Cs4GeO3(NH2)2 in P21/c; r²SCAN; shear modulus of elasticity 8 GPa; elastic modulus 21 GPa
Ba2TaO5 in Immm; r²SCAN; total magnetic moment per atom 0.1 μB/atom
MgZnSnSb$_{2}$Te in P3m1; r2SCAN+rVV10; shear modulus of elasticity 19 GPa; elastic modulus 50 GPa
Sr$_{3}$La$_{2}$As$_{4}$ in P4$_{1}$2$_{1}$2; r²SCAN; total magnetic moment per atom 0.0 μB/atom
Ti$_{3}$AlP$_{4}$ in P6$_{3}$/mmc; r2SCAN+rVV10; ρ$_{calc}$ 3.91 g cm⁻³; energy above the lowest-energy combination of other phases 158 meV/atom; E$_{coh}$ per atom 5.11 eV atom⁻¹; total density of states (TDOS) at E$_{F}$ 0.44 per eV per atom
HgInSe in R-3m; G0W0@HSE06 with spin-orbit coupling; signed inversion gap at the G0W0 level (negative when bands are inverted) 1.25 eV; classification margin from one-shot GW 1.25 eV; lasting inversion energy from one-shot GW 1.25 eV
Mg2V3S5 in P-3m1; HSE06; calculated VBM–CBM gap 2.9 eV
Mg$_{2}$Ti$_{3}$VN$_{6}$ in P2/c; r²SCAN; ρ$_{calc}$ 4.72 g cm⁻³; energy above the lowest-energy combination of other phases 6 meV/atom; E$_{coh}$ per atom 5.83 eV atom⁻¹; total density of states (TDOS) at E$_{F}$ 0.12 per eV per atom
MgZnS$_{2}$ in I-42d; r²SCAN; atomic volume 21 Å³ per atom
Ti$_{2}$Cr$_{2}$GaC$_{3}$ in P6$_{3}$/mmc; r²SCAN; ΔE$_{f}$ -0.6 eV atom⁻¹
Ti$_{2}$O$_{2}$(BO$_{3}$) in Cmcm; r²SCAN (remark: the magnetic order is undecided); total magnetic moment per atom 0.1 μB/atom
B$_{3}$O$_{3}$N in P6$_{3}$/m; r²SCAN; ρ$_{calc}$ 3.28 g cm⁻³; energy above the lowest-energy combination of other phases 206 meV/atom; E$_{coh}$ per atom 6.56 eV atom⁻¹
Sc$_{2}$MoFe$_{3}$ in R-3m; r²SCAN; bulk modulus B 125 GPa
MgFe$_{2}$Ir$_{4}$Al in P4mm, (1 0 4) facet; r²SCAN; surface energy per unit area 2.5 J m-2
Sr$_{3}$WCr$_{2}$MnCu$_{2}$ in P-3m1; r²SCAN; ρ$_{calc}$ 5.02 g cm⁻³; energy above the lowest-energy combination of other phases 76 meV/atom; E$_{coh}$ per atom 3.45 eV atom⁻¹; total density of states (TDOS) at E$_{F}$ 0.42 per eV per atom
pseudowollastonite-type BaGeO$_{3}$ in C2/c, (1 0 0) facet; r²SCAN; surface energy per unit area 0.6 J m-2